According to DD-RSH-CAM, Y_Zn in zinc telluride has a distance between Y and its nearest neighbor Te in the +1 charge state of 2.86 angstrom, an Y dopant offset from the lattice site at q = +1 of 0.25 angstrom, a distance between Y and its nearest neighbor Zn in the -1 charge state of 2.82 angstrom and an Y dopant offset from the lattice site at q = -1 of 0.32 angstrom.